Computed values

Within DFT (r2SCAN), an O atom (bonded to 2 Ga and 2 Zn; 3.20 Å from the defect) at interstitial H (charge -1; as H on metal; nearest metals Zn at 1.7 Å, In at 2.0 Å, Ga at 2.4 Å, Zn at 3.0 Å and Ga at 3.1 Å) in a-InGaZnO₄ cooled at a rate of 3 × 10¹² K/s (remark: not checked against measurements; a learned potential made the glass; usually not the lowest form at this charge; without the cell's charged background, about 0.2 eV higher per unit of positive charge; with the core hole its sign may differ) is found to have an initial-state O 1s binding-energy shift (relative to its element's mean in the defect-free film) of 0.15 eV and an initial-state O 1s binding-energy shift (relative to the same atom without the defect) of 0.00 eV.